- Si0.5Ge0.5(100)-(2×1), with one H on each dimer atom, reaction Si-H* + Zr(NMe2)4 → Si-Zr(NMe2)3* + HNMe2 (ligand exchange on a hydrogen-ended surface), 1.22 nm² cell: transition-state theory on ωB97M-V//r²SCAN+rVV10 (remark: not checked against measurements; a lower path may exist; one random arrangement of the alloy) log10(k/s⁻¹) from the adsorbed state at 100 °C 2.9, log10(k/s⁻¹) from the adsorbed state at 200 °C 5.0, log10(k/s⁻¹) from the adsorbed state at 300 °C 6.4, log10(k/s⁻¹) from the adsorbed state at 400 °C 7.4
- Si(111), with one H on each top Si atom, etch step (*Si)SiHF2 → *SiH + SiF2(g) (SiF2 leaving), 1.15 nm² cell: transition-state theory on ωB97M-V//r²SCAN+rVV10 (remark: r2SCAN+rVV10 missed its lab check on barriers) lg(k/s⁻¹) for passage over the barrier at 25 °C -26.1, lg(k/s⁻¹) for passage over the barrier at 250 °C -9.3, lg(k/s⁻¹) for passage over the barrier at 600 °C -0.4
- a-SiO2 with 4.1 OH/nm², reaction O-H* + (O)2SiHCl* → (O)3SiH* + HCl (later ligand exchange; following O-H* + SiHCl3 → O-SiHCl2* + HCl and then O-H* + O-SiHCl2* → (O)2SiHCl* + HCl; the grafted Si is bonded to two O of the surface), 1.45 nm² slab cell: transition-state theory on rev-vdW-DF2//r²SCAN+rVV10 (remark: r2SCAN+rVV10 missed its lab check on barriers; may be largely strain; one patch of a glass that a learned potential made) log10[k(100 °C)/s⁻¹] -13.0, log10[k(200 °C)/s⁻¹] -7.7, log10[k(300 °C)/s⁻¹] -4.2, log10[k(400 °C)/s⁻¹] -1.7